r²SCAN+D4 gives InSiTe3 [#162] a calculated electronic band gap of 0.73 eV.

r²SCAN+rVV10 predicts that CsCl-type RhIn [#221] ((110) in-plane biaxial strain of +1%) has a density of electronic states g(E) within roughly 0.2 eV on either side of the Fermi level of 0.554 states/eV per atom, an avg. Fermi velocity vF of 4.007 10⁵ m/s, a ΔE vs. the undeformed cell of 1.888 meV per atom and an average in-plane normal stress (+ tensile, − compressive) of 2.158 GPa.

HSE06 gives Ni4S [#114] a calculated electronic band gap of 0.00 eV.

BLYP predicts that HfMnIr [#74] has a density of electronic states g(E) within roughly 0.2 eV on either side of the Fermi level of 0.902 states/eV per atom and a largest atomic spin magnetic moment of 2.064 μ_B.

PBEsol predicts that Y2ZnSnO6 [#12] has an atomic volume of 12.4 Å3/atom.

SCAN+rVV10 gives Cu2ZnSnS4 [Pm] (remark: doubtful: it includes the strain energy of another functional's geometry) a relative energy vs. Pmn21 ordering of 42.07 meV per atom.

rev-vdW-DF2 gives α-diarsenic tritelluride (+1.5% shear, axes [001] and [010]) an electron effective mass of 0.17 m_e. Measurements on unstrained As2Te3 (C2/m) find an electron mass of 0.36 m_e (300 K).

PET-OMat-S (machine-learned potential) gives SrMg2InGe [#107] (P = 4.5 GPa) an atomic volume of 23.7 Å3/atom.

LDA (VWN) gives TaCo2Al5 [#139] a calculated electronic band gap of 0.00 eV.

EAM (force field) predicts that Pt2CuAl4 [I4/mmm] (remark: without LO-TO splitting) has a highest-frequency Γ mode without LO–TO splitting of 298 cm⁻¹.

HSE06 gives In2Au4SbAs [#139] a calculated electronic band gap of 0.00 eV.

PBEsol gives TiNiPt2AlGa [#25] (ordering with Pmm2 symmetry, 100% of pairs unlike) a density of electronic states g(E) within roughly 0.4 eV on either side of the Fermi level of 0.657 states/eV per atom and a configurational energy relative to the ordered Pmm2 structure containing 0% unlike pairs of -7.220 meV per atom.

PBEsol predicts that SrHOCl [#186] has an electron effective mass of 0.40 m_e.

HSE06 predicts that AuCuZn2 [#59] ((001) in-plane biaxial strain of -1.6%) has a density of electronic states g(E) within roughly 0.2 eV on either side of the Fermi level of 0.210 states/eV per atom.

LDA predicts that copper aluminum selenide [#194] has a calculated direct gap Eg,dir of 1.077 eV. In experiments on CuAlSe2 (I-42d), the band gap is 2.6 eV.

HSE06 predicts that AlCu6 [#12] (remark: doubtful: it includes the strain energy of another functional's geometry) has a ΔHf of -0.07 eV/atom.